First-principles data

MgSb₂O₄ (#139) by r2SCAN+rVV10 => density 5.63 g/cm³, energy above competing phases 119 meV/atom, cohesive energy 4.52 eV/atom [measured: MgSb2O4 (P42/mbc): density = 5.09 g/cm³]
FeH₂B₂O₅ (#8) by r2SCAN+U => density 3.23 g/cm³, energy above competing phases 0 meV/atom
Sr₂Ni₃Sn₃O₁₂ (#5) by r²SCAN => density 5.26 g/cm³, energy above competing phases 80 meV/atom, cohesive energy 4.91 eV/atom
MgHfF₆ (#84) by r²SCAN => density 6.02 g/cm³, energy above competing phases 43 meV/atom, cohesive energy 5.63 eV/atom
Pt₄Se₃Cl₂ (#15) by r2SCAN+rVV10 => density 9.25 g/cm³, energy above competing phases 26 meV/atom, cohesive energy 4.35 eV/atom
SrLaFeO₄ (#107) by r²SCAN => density 6.08 g/cm³, cohesive energy 5.97 eV/atom
CaEu₃Ni₄ (#25) by r²SCAN => density 6.78 g/cm³, energy above competing phases 44 meV/atom, cohesive energy 3.50 eV/atom, states at Fermi level 0.92 per eV per atom
spinel cobalt(II) chromite (#227) by r²SCAN => density 5.24 g/cm³, energy above competing phases -42 meV/atom, cohesive energy 5.42 eV/atom [measured: density = 5.14 g/cm³ (cubic)]
α-ruthenium tetraphosphide by r²SCAN => density 4.57 g/cm³, energy above competing phases 359 meV/atom, cohesive energy 4.14 eV/atom, states at Fermi level 0.36 per eV per atom [measured: density = 4.86 g/cm³ (r (CdP4 type), 298 K, X-ray density)]
Ba₂CrRuO₆ (#166) by r²SCAN => density 6.57 g/cm³, energy above competing phases 12 meV/atom, cohesive energy 5.49 eV/atom
MnInO3 (P63cm) by r²SCAN => density 6.29 g/cm³, energy above competing phases -9 meV/atom, cohesive energy 4.80 eV/atom
BaMn(BO₃)₂ (#148) by r2SCAN+rVV10 => density 4.44 g/cm³, energy above competing phases 45 meV/atom, cohesive energy 6.20 eV/atom
Au₁₂Se₂S₅ (#3) by r2SCAN+D4 => density 9.33 g/cm³, energy above competing phases 53 meV/atom
Hf2Pd3 (P4/mmm) by r²SCAN => density 12.45 g/cm³, energy above competing phases 97 meV/atom, cohesive energy 5.68 eV/atom, states at Fermi level 0.51 per eV per atom
Hf₅Pd₁₄ (#83) by r²SCAN => density 12.74 g/cm³, energy above competing phases 90 meV/atom, cohesive energy 5.48 eV/atom, states at Fermi level 0.15 per eV per atom
Li₃CuO₃ (#136) by r²SCAN => density 3.29 g/cm³, energy above competing phases -44 meV/atom, cohesive energy 4.08 eV/atom [measured: density = 3.17 g/cm³ (Li3AuO3 type, powder)]
Na₂LiBO₃ (#11) by r²SCAN => density 2.44 g/cm³, energy above competing phases 21 meV/atom, cohesive energy 4.86 eV/atom
NaAlSiO4 (P-6) by r²SCAN => density 3.89 g/cm³, energy above competing phases 190 meV/atom, cohesive energy 5.74 eV/atom [measured: NaAlSiO4 (nepheline, P63): density = 2.6 g/cm³ (printed as specific gravity)]
Hg₂GeF₆ (#2) by r2SCAN+rVV10 => density 7.18 g/cm³, cohesive energy 3.34 eV/atom
kesterite Ag₂ZnSnTe₄ by r2SCAN+rVV10 => density 5.98 g/cm³, energy above competing phases 18 meV/atom, cohesive energy 2.92 eV/atom
CoPd₃ (#139) by r²SCAN => density 10.97 g/cm³, cohesive energy 4.23 eV/atom
Ac₃NS₃ (#176) by r²SCAN => density 5.97 g/cm³, energy above competing phases 124 meV/atom, cohesive energy 5.62 eV/atom
Li₂Fe₃Te₂O₁₂ (#148) by r2SCAN+U => density 5.47 g/cm³, energy above competing phases 112 meV/atom
Zr2TiSe2S4 (P-3m1) by r2SCAN+rVV10 => density 4.21 g/cm³, energy above competing phases 7 meV/atom, cohesive energy 5.47 eV/atom
CaZnGe (#194) by r²SCAN => density 4.56 g/cm³, energy above competing phases -70 meV/atom, cohesive energy 3.10 eV/atom, states at Fermi level 0.10 per eV per atom
EuGa2Se4 (Cccm) by r²SCAN => density 5.43 g/cm³, energy above competing phases -35 meV/atom, cohesive energy 3.77 eV/atom [measured: EuGa2Se4 (orthorhombic, Fddd): density = 5.48 g/cm³ (X-ray density)]
Ba₄MnFe₃O₁₂ (#204) by GGA-PBE => density 6.40 g/cm³, cohesive energy 5.15 eV/atom, states at Fermi level 0.06 per eV per atom
Sr3Mn2Ni4P6 (I4/mmm) by r²SCAN => density 4.95 g/cm³, energy above competing phases -1 meV/atom, cohesive energy 4.29 eV/atom, states at Fermi level 0.41 per eV per atom
Ba₂CoTaSe₆ (#12) by r2SCAN+rVV10 => density 6.53 g/cm³, energy above competing phases 17 meV/atom, cohesive energy 4.76 eV/atom
CsBiS₂ (#15) by r2SCAN+rVV10 => density 4.64 g/cm³, energy above competing phases 63 meV/atom, cohesive energy 3.24 eV/atom
iron(III) titanate (#2) by r2SCAN+U => density 4.73 g/cm³, energy above competing phases 25 meV/atom [measured: Fe2TiO5 (pseudobrookite, Cmcm): density = 4.39 g/cm³ (mineral specific gravity)]
KAgS (#194) by optB86b-vdW => density 4.05 g/cm³